[DFT-PBE] Bi2RuGaO6 (P4/mmm, no. 123), at 8 GPa: lattice parameter a = 3.865 Å, lattice parameter c = 7.886 Å, volumetric mass density = 9.652 g/cm3, mean nearest-neighbor separation = 2.090 Å, average distance from the Ga site to its 6 nearest neighbors = 1.938 Å
[MACE-MPA-0 (machine-learned potential)] Sn2ZrTiO4S2 (I4mm): ΔE_f = -2.0 eV atom⁻¹
[PET-OMat-S (machine-learned potential)] MoSeTe, two-dimensional structure (remark: without LO-TO splitting): highest optical phonon frequency at Γ = 317 1/cm
[WC] Ni3Fe (R-3m, no. 166), at 12 GPa: net magnetization = 1.1 μB per atom; vs measured: Ni3Fe (Cu3Au type, Pm-3m) at ambient pressure: saturation moment per atom = 1.2 μB (0 K, ordered state)
[PBE+SOC] WSe2 (tungsten diselenide), two-dimensional structure: theoretical minimum direct band gap = 1.409 eV
[DFT-r2SCAN] In2AlAs2Sb (P3m1, no. 156), -2.4% biaxial strain in the (0001) plane, other dimensions held (remark: without LO-TO splitting): highest optical phonon frequency at Γ = 362 1/cm
[DFT-r2SCAN] spinel CoNi2S4, -2.4% biaxial strain in the (001) plane: theoretical bandgap = 0.0 eV; vs measured: unstrained CoNi2S4 (spinel, Fd-3m): band gap = 0 eV (metallic, no gap)
[DFT-PBEsol] ordered Hf0.25Ti0.75Si (Pm, no. 6), +2% biaxial strain in the (001) plane: d_max from Ti to its first coordination shell = 2.803 Å, perpendicular strain ε_⊥ along the (001) normal = -1.659 %